At the SevenNet-l3i5 (machine-learned potential) level, RuCoNi₂ (space group Cc) (+2.4% uniaxial strain along [100]) shows an energy relative to the unstrained structure of 4.420 meV atom⁻¹ and a uniaxial stress (tension positive) of 4.853 GPa.
At the PBE+U level, EuCo₆Ga₆ (space group P6/mmm) shows a formation energy from the elements of -0.2 eV atom⁻¹.